Simulation summary

Task: estimate the GGA-PBEsol result for the (001) facet of CuSr$_{2}$O$_{3}$ [Immm] (film 18.8 angstroms in thickness).
Answer: mean distance to the nearest neighbour 2.121 Å, distance between the film's outermost nuclei 16.35 Å and shortest distance between two atoms 1.919 Å

Q: What does GGA-PBEsol give for the (100) surface of Ga2AlNAs2 [Imm2] (3.7 Å film)?
A: The mean distance to the nearest neighbour is 2.133 Å, the distance between the film's outermost nuclei is 4.363 Å and the shortest distance between two atoms is 1.801 Å.

Task: estimate the GGA-PBE result for the (11-20) surface of Pb4SnSe5 [R-3m] (8.7 Å film).
Answer: mean distance to the nearest neighbour 2.861 Å, distance between the film's outermost nuclei 6.525 Å and shortest distance between two atoms 2.783 Å

Q: What does GGA-PBE give for the (10-10) facet of ordered Zr$_{0.5}$Ti$_{0.5}$N [R-3m] (film 3.6 angstroms in thickness)?
A: The mean distance to the nearest neighbour is 2.046 Å, the distance between the film's outermost nuclei is 4.029 Å and the shortest distance between two atoms is 1.944 Å.